Calculated properties

formula & symmetry & system & theory & result \\
\hline
RuCoNi & I4mm & - & MACE-MPA-0 (machine-learned potential) & lowest optical phonon frequency at Γ (imaginary shown as negative) 144.7 cm⁻¹ \\
InPN$_2$ & P3m1, No. 156 & - & DFT (PBEsol) & crystal density 5.030 g/cm³; average nearest-neighbor distance 1.802 Å; lattice parameter along the a axis 2.969 Å; cell parameter along the c axis 7.516 Å; avg. 1NN shell distance (P site) 1.544 Å \\
LiICl$_2$ & R$\bar{3}$m, No. 166 & - & PBEsol+D3(BJ) & formation energy from the elements -0.96 eV per atom \\
Ba2SrHfTi2O9 & Cmmm & +2% biaxial strain in the (001) plane & DFT (PBE) & V/N 13.7 Å³/atom \\